compound, space group, theory, remark, formation energy [eV per atom], observed
V2MnCoBi2, R3m, MACE-MPA-0 (machine-learned potential), -, 0.32, -
tin molybdenum selenide SnMoSe4, P3m1, r²SCAN, doubtful: it includes the strain energy of another functional's geometry, -0.35, -
C3Ge3PbSi5, P3m1, PBE, doubtful: it includes the strain energy of another functional's geometry, 0.18, -
AgLaO2, I41/amd, PBE, -, -2.10, -
Ge2Pd4Pt2Si, Pm, r²SCAN, doubtful: it includes the strain energy of another functional's geometry, -0.55, -
Ga2SeS, P3m1, PBE+D3(BJ), -, -0.64, -
intermetallic LuGaPb, Imma, PBE, -, -0.16, -
TaRuCoAl, P4mm, PBE, -, -0.49, -
HgO3Si, C2/m, PBE+D3(BJ), -, -1.65, -
aluminum indium gallium oxide AlInGa2O6, R3, MACE-MPA-0 (machine-learned potential), -, -2.19, -
lead hafnium titanium oxide Pb2HfTiO6, P4/mmm, rSCAN, doubtful: it includes the strain energy of another functional's geometry, -2.70, -
titanium hafnium niobium oxide TiHf2NbO8, Pmmm, PBE, doubtful: it includes the strain energy of another functional's geometry, -3.12, -
vacancy-ordered double perovskite rubidium hexachlorozirconate, -, SevenNet-0 (machine-learned potential), -, -2.04, -
MoVSn2Se8, Pm, LDA, doubtful: it includes the strain energy of another functional's geometry, -0.45, -
intermetallic Co2NiCu2, Immm, PBEsol, -, 0.09, -
Hf2N2O, Cmc21, WC, doubtful: it includes the strain energy of another functional's geometry, -1.99, -
TaSi7C8, R3m, PBE, -, -0.16, -
As2B3InN2, P3m1, LDA, -, 0.01, -
niobium platinum silicide Nb5Pt3Si8, Pm, PBEsol, -, -0.55, -
gallium scandium indium nitride GaSc4InN6, C2/m, PBE, doubtful: it includes the strain energy of another functional's geometry, -1.41, -
barium tin titanium oxide Ba2SnTiO6, P4/mmm, MS2, doubtful: it includes the strain energy of another functional's geometry, -2.87, -
intermetallic HgZn2In, F-43m, PBEsol, -, 0.18, -
rubidium silver selenide Rb5AgSe3, P-62m, LDA, doubtful: it includes the strain energy of another functional's geometry, -0.81, -
YAlO3, R32, PBE, doubtful: it includes the strain energy of another functional's geometry, -3.08, "YAlO3 (perovskite, Pnma): formation enthalpy = -3.7589 eV/atom (298 K)"
Cu2OS, R-3m, PBEsol, doubtful: it includes the strain energy of another functional's geometry, -0.27, -
lithium hexafluorostannate, P-31m, PBE, -, -2.73, -
intermetallic YScFe4, F-43m, SevenNet-0 (machine-learned potential), -, -0.22, -
GeS5Se5Sn4, P3m1, r2SCAN+rVV10, doubtful: it includes the strain energy of another functional's geometry, -0.44, -
yttrium indium vanadium oxide Y2InVO7, Cm, PBE, -, -2.76, -
hafnium vanadium germanide HfVGe2, R-3m, PBE, -, -0.23, -
MoSe6Te2W3, Pmm2, r²SCAN, doubtful: it includes the strain energy of another functional's geometry, -0.49, -
vanadium bismuth nitride V6BiN2, P312, LDA, -, -0.32, -